{"compound": "freestanding ZrO₂ membrane with (100) faces and 6 cation layers, derived from the polar oIII polymorph (Pca2_1)", "system": "polar axis c, with 2 NH3 taken up on each face per 26 Å² cell", "method": "r2SCAN+rVV10", "remark": "not checked against measurements", "mean bond length of O bound to 4 cations (at the surface) [Å]": 2.26, "mean Bader charge of O bound to 4 cations (at the surface) [e]": -1.36}